Task: estimate the r²SCAN with a full core hole result for the O atom (of those within 4 Å) whose 1s level changes most at an O vacancy (charge +2) in In-Ga-Zn oxide (amorphous, 2:3:1 metal atomic ratio) (remark: such values missed their lab check; a learned potential made the glass; some sites include a lasting rearrangement of the glass).
Answer: defect-induced shift of the O K-edge XAS onset for the same atom (highest of 36 sites) 0.96 eV, variability (1 SD) of the O K-edge absorption threshold shift across 36 sites 0.48 eV, E_onset(defect) − E_onset(defect-free) for the O K edge of the same atom, averaged over the 8 sites bound to 2 In and 1 Ga -0.25 eV, per-atom defect-induced shift of the O K-edge onset, averaged over the 5 O sites coordinated by 2 In, 1 Ga and 1 Zn 0.15 eV, E_onset(defect) − E_onset(defect-free) for the O K edge of the same atom, averaged over the 7 sites bound to 1 In and 2 Ga 0.19 eV and per-atom defect-induced shift of the O K-edge onset, averaged over the 4 O sites coordinated by 1 In, 2 Ga and 1 Zn 0.08 eV